DFT results

1. hydroxylated wz-ZnO(0001) (5.6 μ-OH nm⁻²), Zn atom (in HOZn; bonded to O, and to 2 O of the surface) of the adsorbed product of the step O-ZnMe* + H2O → O-Zn(OH)* + CH4 (earlier: ZnMe2 binds at O-H and loses Me as CH4), adsorbed at an areal density of 0.92/nm²: PBEsol ΔSCF on r²SCAN+rVV10 geometries (remark: its lab check passed, but had no case like this; the slab has an unscreened polarization field; the slab's own field lowers the top's lines by roughly 0.2 eV against the substrate's; its calibration, in a metal, may not carry over; the product may have lower forms) Zn 2p3/2 binding energy (referenced to the vacuum level of the adsorbate-free surface, calibrated to one measured line) 1025.05 eV